Calculated properties

thermal ALD of NiSi on Ni/Si-terminated NiSi(111) from Ni(dmap)2, then SiH3N(CH3)2 (doses: 10 Pa for 2 s then 100 Pa for 10 s, with 5 s purges, dmap: 1-dimethylamino-2-propoxide) was studied in a mean-field microkinetic model on RPBE//rev-vdW-DF2 (worse than guessing on published processes) (remark: this model missed its lab check; the precursor already loosens a ligand as it lands; the model has no sink for the precursor's carbon, so any that stays limits growth; saturation is unsure, as dense layers rebuild the surface; no growth of NiSi, with solid SiO2 favoured; that may be false, as this functional puts deposition too far uphill), where its net growth per cycle (GPC) of Ni at 200 °C equals 0.012 atoms/nm², its net growth per cycle (GPC) of Si at 200 °C equals 0.012 atoms/nm², its net growth per cycle (GPC) of Ni at 300 °C equals 0.0096 atoms/nm² and its net growth per cycle (GPC) of Si at 300 °C equals 0.012 atoms/nm².
thermal ALD of Ni on Ni(111) from Ni(CH2CHCH2)2, then (CH3)2NNH2 (doses: 10 Pa for 2 s then 100 Pa for 10 s, with 5 s purges) was studied in a mean-field microkinetic model on optB88-vdW//rev-vdW-DF2 (worse than guessing on published processes) (remark: this model missed its lab check; the model has no sink for the precursor's carbon, so any that stays limits growth; no growth of Ni, with solid C favoured; that may be false, as this functional puts deposition too far uphill), where its net growth per cycle (GPC) of Ni at 100 °C equals 0.0084 atoms/nm².